Calculated properties

Ba1 Ge2 Rh2 (space group I4/mmm) was studied in MACE-MPA-0 (machine-learned potential), where its volume equals 22.0 Å³/atom.
Ta5 V1 (space group P3̄m1) was studied in HSE06, where its volume equals 17.3 Å³/atom.
Cu2 La1 O6 Y1 (space group R32) was studied in LDA (VWN) (remark: doubtful: it includes the strain energy of another functional's geometry), where its energy of mixing from LaCuO3 and YCuO3 in the R-3c structure equals 12.12 meV/atom.
Within HSE06, SrCo3AlGa (space group P63/mmc) (remark: doubtful) is found to have a bulk modulus of 73 GPa.
Within GFN1-xTB (tight binding), Al5 Ga1 P6 (space group P4̄m2) (at 4 gigapascals) is found to have a volume of 20.5 Å³/atom.
Within PBEsol, MgTaCu2 (space group P4/mmm) is found to have a volume of 14.7 Å³/atom.
In1 Lu1 N2 (space group I4₁/amd) was studied in PET-OMAD-S (machine-learned potential), where its energy of formation equals -0.73 eV/atom.
Pt7Ni (space group Fm-3m) (-1% biaxial strain in the (001) plane) was studied in MACE-MPA-0 (machine-learned potential) (remark: without LO-TO splitting), where its top optical phonon equals 202 cm-1.